Task: estimate the rev-vdW-DF2//r2SCAN+rVV10 result for TaCl5 on α-cristobalite SiO2(101) with 4.9 single silanols per nm² (molecular adsorption, coverage 0.61 nm⁻²) (remark: the same calculation in r2SCAN+rVV10 missed its lab check).
Answer: adsorption energy (negative if bound) -0.94 eV